A neutral V_{Se} center in PdSeS (space group P21/c) (supercell size: 24 atoms, reference: pure elements) was studied in PBEsol, where its defect formation energy equals 1.66 eV.
Within WC, a neutral V_{Si} center (site 9 of 9) in ordered Ge0.25Si0.75 (space group Pm) (24-atom supercell, Ge-rich conditions) (remark: doubtful: it includes the strain energy of another functional's geometry) is found to have a defect formation energy of 2.93 eV.
Within PET-OMat-S (machine-learned potential), a neutral Cu interstitial in Sc2Ge2Te5 (space group P-3m1) (36-atom cell, from the pure elements) (remark: doubtful: it includes the strain energy of another functional's geometry) is found to have a defect formation energy of 0.47 eV.
Within vdW-DF, a neutral V_{Cd} center (next to 3 Se and 1 Te) in ordered CdSe0.5Te0.5 (space group R3m) (supercell size: 28 atoms, reference: pure elements) (remark: doubtful: it includes the strain energy of another functional's geometry) is found to have a defect formation energy of 2.26 eV.
Within r²SCAN+D3(BJ), a neutral Ga_{Te} center (site 2 of 3) in ordered GaTe0.75Se0.25 (space group P3m1) (supercell size: 32 atoms, reference: pure elements) is found to have a defect formation energy of 2.26 eV.
A neutral N vacancy (site 3 of 4) in Ta3Nb3C2N4 (space group Cm) (36-atom cell, from the pure elements) was studied in PBEsol, where its defect formation energy equals 2.83 eV.
A neutral V_{C} center in rock salt hafnium(IV) carbide (32-atom supercell, Hf-rich conditions) was studied in PBE, where its defect formation energy equals -0.67 eV.
Within r²SCAN, a neutral V_{Mo} center (site 1 of 2) in delta-molybdenum mononitride (space group P63mc) (32-atom supercell, N-rich conditions) is found to have a defect formation energy of -0.05 eV.
Within PBEsol, a neutral V_{O} center (next to 1 Ta and 1 Ti) in Ti2TaBa3O9 (space group P-3m1) (supercell size: 30 atoms, reference: pure elements) (remark: doubtful: it includes the strain energy of another functional's geometry) is found to have a defect formation energy of 6.49 eV.
Within SevenNet-0+D3(BJ) (machine-learned potential), a neutral V_{O} center (next to 3 Cd and 1 Zn) in ordered Cd0.5Zn0.5O (space group R3m) (supercell size: 28 atoms, reference: pure elements) is found to have a defect formation energy of 2.51 eV.
A neutral O_{i} center in AlB2-type titanium diboride (24-atom supercell, B-rich conditions) was studied in MS2 (remark: doubtful: it includes the strain energy of another functional's geometry), where its defect formation energy equals 2.46 eV.
Within PBEsol, a neutral Ta_{W} center in CsCl-type WTa (32-atom supercell, Ta-rich conditions) (remark: doubtful: it includes the strain energy of another functional's geometry) is found to have a defect formation energy of -0.07 eV.
Within PBEsol, a neutral Zn vacancy (site 3 of 3) in MgZn3O4 (space group P3m1) (32-atom cell, from the pure elements) is found to have a defect formation energy of 5.68 eV.
Within optB88-vdW, a neutral V_{Ba} center in BaSrTi2O6 (BST 50/50) (space group I4mm) (supercell size: 40 atoms, reference: pure elements) (remark: doubtful: it includes the strain energy of another functional's geometry) is found to have a defect formation energy of 9.36 eV.
Within PET-OMat-S (machine-learned potential), a neutral Mo_{W} center (next to 2 S and 4 Se) in MoWS2Se2 (space group Cm) (supercell size: 24 atoms, reference: pure elements) (remark: doubtful: it includes the strain energy of another functional's geometry) is found to have a defect formation energy of -0.33 eV.
A neutral V_{Te} center (next to 1 Mo and 2 Re) in ReMoS2Te2 (space group Imm2) (supercell size: 24 atoms, reference: pure elements) was studied in r²SCAN+SOC (remark: doubtful: it includes the strain energy of another functional's geometry), where its defect formation energy equals 2.14 eV.
Within PBEsol, a neutral As-on-Ga antisite (site 1 of 7) in Ga7As3Sb4 (space group P1) (28-atom cell, from the pure elements) is found to have a defect formation energy of 1.48 eV.
A neutral Cu-on-As antisite in NaCuAs (space group P63/mmc) (24-atom cell, from the pure elements) was studied in PBE, where its defect formation energy equals 1.79 eV.
A neutral Co_{Mn} center in CoMnSb6 (space group C2/m) (supercell size: 32 atoms, reference: pure elements) was studied in PBEsol, where its defect formation energy equals -0.95 eV.
A neutral V_{W} center in orthorhombic tungsten monophosphide (32-atom supercell, P-rich conditions) was studied in PET-OMAD-S (machine-learned potential), where its defect formation energy equals 0.43 eV.
A neutral Cd vacancy (next to 8 Cd) in NaCd3 (space group Fm-3m) (32-atom cell, Cd-rich) was studied in SevenNet-0 (machine-learned potential), where its defect formation energy equals 0.63 eV.
A neutral Si_{Sn} center (site 2 of 3) in ordered Si0.5Ge0.25Sn0.25 (space group Cm) (supercell size: 36 atoms, reference: pure elements) was studied in PBE, where its defect formation energy equals -0.12 eV.
Within MACE-MPA-0 (machine-learned potential), a neutral O vacancy (next to 3 Ga) in In2AlGaO6 (space group P-6m2) (30-atom cell, from the pure elements) is found to have a defect formation energy of 4.62 eV.
A neutral V_{In} center in ordered In0.5Ga0.5N (space group Pmc21) (supercell size: 32 atoms, reference: pure elements) was studied in SevenNet-0+D3(BJ) (machine-learned potential), where its defect formation energy equals 6.16 eV.
A neutral Se_{Ag} center in chalcopyrite AISe (supercell size: 32 atoms, reference: pure elements) was studied in r²SCAN (remark: doubtful), where its defect formation energy equals 1.85 eV.
Within PET-OMat-S (machine-learned potential), a neutral As vacancy in wurtzite AlAs (space group P63mc) (72-atom cell, Al-rich) is found to have a defect formation energy of 2.77 eV.
A neutral V_{Cr} center in CrCaF4 (space group I4/mcm) (supercell size: 24 atoms, reference: pure elements) was studied in LDA (remark: doubtful: it includes the strain energy of another functional's geometry), where its defect formation energy equals 1.03 eV.
Within PBE, a neutral Cl-on-Br antisite in Li2ClBr (space group R-3m) (28-atom cell, from the pure elements) is found to have a defect formation energy of -0.48 eV.
A neutral V_{Te} center (next to 2 Ti and 1 Zr) in a sheet of TiZrSe2Te2 (supercell size: 36 atoms, reference: pure elements) was studied in r²SCAN (remark: doubtful: it includes the strain energy of another functional's geometry), where its defect formation energy equals 1.60 eV.
Within MACE-MPA-0 (machine-learned potential), a neutral V_{S} center in a sheet of ZrS2 (zirconium disulphide) (36-atom supercell, Zr-rich conditions) is found to have a defect formation energy of -0.18 eV.
A neutral Cu vacancy in BiCuSeO (space group P4/nmm) (32-atom cell, from the pure elements) was studied in PBE, where its defect formation energy equals 0.12 eV.
A neutral O_{i} center in ordered Sn0.375Si0.125Ge0.5 (space group Cm) (-0.5% biaxial strain in the (11-20) plane of the ordered structure, 32-atom supercell, referenced to the pure elements) was studied in PBE, where its defect formation energy equals -2.37 eV.